Compound, Symmetry, Functional, "Spin polarisation of the current, negative for the minority spin [%]", Lowest plasma frequency of any direction [eV], Highest plasma frequency of any direction [eV], Resistivity times mean free path [10⁻¹⁶ Ω m²], "Resistivity times mean free path, along the best axis [10⁻¹⁶ Ω m²]", "Resistivity times mean free path, along the worst axis [10⁻¹⁶ Ω m²]"
tetragonal manganese cobalt germanide (Mn3Co4Ge), "I4/mmm, no. 139", r²SCAN, 98, 2.74, 2.95, 16.9, 16.7, 17.4
tetragonal intermetallic LaCuAl3, "I4mm, no. 107", r²SCAN, 0.00, 3.77, 4.56, 20.3, 19.0, 23.4
orthorhombic niobium tungsten silicide (NbWSi), "Pnma, no. 62", r²SCAN, 0.00, 3.51, 4.73, 13.5, 10.2, 16.9
trigonal intermetallic Ho2Rh3In, "P-3m1, no. 164", r²SCAN, 0.00, 3.01, 3.09, 26.7, 26.2, 27.6
tetragonal intermetallic FeGa2Al6, "I4/mmm, no. 139", r²SCAN, 0.00, 3.84, 7.11, 10.9, 8.5, 24.5
trigonal intermetallic NiCuAl, "P3m1, no. 156", r²SCAN, 0.00, 6.57, 6.94, 7.6, 7.5, 7.7
hexagonal intermetallic ErIrSn, "P-62m, no. 189", r²SCAN, 0.00, 2.95, 4.43, 17.8, 11.1, 25.5
LaIr2Al9, I41/amd, r²SCAN, 0.00, 1.84, 3.32, 28.9, 16.8, 45.3
monoclinic Ni2GeSi, "P21/m, no. 11", r²SCAN, 0.00, 4.73, 5.55, 13.0, 11.0, 16.3
gamma′-Ni3Al, Pm-3m, r²SCAN, 4, 4.49, 4.49, 11.6, 11.6, 11.6
tetragonal intermetallic MnFe2Co3, "P4/mmm, no. 123", r²SCAN, 99, 4.57, 5.04, 19.2, 17.8, 20.0
monoclinic intermetallic Fe2Co5Ni5, "C2/m, no. 12", r²SCAN, 76, 5.64, 6.33, 9.6, 7.9, 12.2
MnP-type nickel germanide, -, r²SCAN, 0.00, 4.77, 5.48, 13.5, 11.9, 16.6
cubic manganese iridium germanide (Mn4Ir7Ge6), "Im-3m, no. 229", r²SCAN, 68, 2.60, 2.60, 27.7, 27.7, 27.7
trigonal iron cobalt silicide (Fe2Co3Si), "P-3m1, no. 164", r²SCAN, 90, 4.93, 5.84, 13.6, 11.9, 19.2
orthorhombic intermetallic CaNiAl4, "Cmcm, no. 63", r²SCAN, 0.00, 3.84, 6.22, 14.8, 10.6, 23.7
orthorhombic iridium silicide (Ir2Si), "Pnma, no. 62", r²SCAN, 0.00, 2.72, 3.43, 17.8, 15.4, 24.5
cubic intermetallic FeIr3, "Pm-3m, no. 221", r²SCAN, 0.00, 5.08, 5.08, 8.3, 8.3, 8.3
cubic cobalt gallium germanide (Co4Ga3Ge), "Im-3m, no. 229", r²SCAN, 0.00, 4.57, 4.57, 14.9, 14.9, 14.9
MnNi6Zn, P4/mmm, r²SCAN, 59, 5.44, 5.69, 9.4, 8.7, 9.8
orthorhombic neodymium copper silicide (NdCu4Si2), "Cmmm, no. 65", r²SCAN, 0.00, 5.53, 6.62, 12.0, 10.5, 13.8
orthorhombic intermetallic Hf3Co8Cu, "Cmcm, no. 63", r²SCAN, 51, 2.15, 2.80, 21.1, 15.1, 29.6
cubic intermetallic TiRh4In3, "Im-3m, no. 229", r²SCAN, 0.00, 3.82, 3.82, 16.3, 16.3, 16.3
rhombohedral intermetallic Tb2Co2Ni15, "R-3m, no. 166", r²SCAN, 61, 3.07, 3.09, 15.8, 15.4, 15.9
tetragonal intermetallic TiIr2, "I41/amd, no. 141", r²SCAN, 0.00, 2.82, 5.31, 10.8, 8.2, 29.4
Cu15Al4Sn, P4/mmm, r²SCAN, 0.00, 6.75, 7.87, 9.0, 8.4, 10.6
LuNi2 Laves phase, -, r²SCAN, 0.00, 3.33, 3.33, 15.5, 15.5, 15.5
tetragonal intermetallic SrIr2Al9, "I41/amd, no. 141", r²SCAN, 0.00, 1.93, 3.70, 24.9, 13.4, 43.7